First-principles data

When a Fe_Si center in 4H-carborundum (P63mc) (4H polytype, charge +2, spin 1, on the hexagonal site of Si, about C3v symmetry, nucleus: C with 1 Fe at 1.91 Å and 3 Si at 1.92 to 1.93 Å, 1.91 Å from the atom with the most spin, mean of 3 alike) is calculated with r²SCAN on HSE06 geometries (remark: may be spin-contaminated), the site spin magnetisation (Voronoi-cell integration) is -0.067 electrons. When the B_Si–Fe_i complex in diamond cubic elemental silicon (charge 0, spin 3/2, about C3v symmetry, nucleus: Fe with 1 B at 2.26 Å and 9 Si at 2.40 to 2.81 Å, part of the defect and with the most spin) is calculated with r²SCAN on HSE06 geometries, the site spin magnetisation (Voronoi-cell integration) is 2.522 electrons. We ran DD-PBE0 on HSE06 geometries on a Mn_Hf center in monoclinic hafnium dioxide (charge -1, spin 2, about C1 symmetry, nucleus: Mn with 6 O at 1.88 to 2.26 Å, part of the defect and with the most spin) and found that its site spin magnetisation (Voronoi-cell integration) is 3.832 electrons. We ran r²SCAN on HSE06 geometries on the P_Si–H_i complex in beta-trisilicon tetranitride (charge -1, spin 1/2, about C1 symmetry, nucleus: Si with 4 N at 1.74 to 1.75 Å, 3.0 Å from the atom with the most spin) (remark: this charge is never the stable one) and found that its site spin magnetisation (Voronoi-cell integration) is 0.008 electrons. When a Se_O center in alpha-quartz silicon dioxide (P3221) (charge +1, spin 1/2, about C1 symmetry, nucleus: Si with 3 O at 1.58 to 1.59 Å and 1 Se at 2.28 Å, 2.28 Å from the atom with the most spin, mean of 2 alike) is calculated with PBEsol on HSE06 geometries, the site spin magnetisation (Voronoi-cell integration) is 0.001 electrons.